Q: What does r2SCAN on r2SCAN+rVV10 geometries give for a free-standing (100) film of 6 cation layers cut from polar orthorhombic (Pca21) ZrO2 (polar axis c, with 2 H2O taken up on each face per 26 Å² cell) (remark: not checked against measurements)?
A: The relative energy (references: bulk monoclinic P21/c and free H₂O, 0 K) is 14.7 meV per cation and the bulk energy of the parent phase with respect to monoclinic P21/c bulk is 50.0 meV per cation.

Task: estimate the r2SCAN on r2SCAN+rVV10 geometries result for a substrate-free Hf₀.₅Zr₀.₅O₂ film 4 cation layers thick, cut parallel to the (001) plane of the monoclinic P21/c crystal (alternating Hf/Zr layers, coverage of 2 H₂O per 27 Å² surface cell on each side) (remark: not checked against measurements).
Answer: relative energy (references: bulk monoclinic P21/c and free H₂O, 0 K) -37.3 meV per cation and bulk energy of the parent phase with respect to monoclinic P21/c bulk 0.3 meV per cation

Task: estimate the PBEsol on r2SCAN+rVV10 geometries result for a substrate-free HfO₂ film 5 cation layers thick, cut parallel to the (111) plane of the monoclinic P21/c crystal (after adsorption of 1 H₂O per 49 Å² on each of the two surfaces) (remark: not checked against measurements).
Answer: relative energy (references: bulk monoclinic P21/c and free H₂O, 0 K) 252.7 meV per cation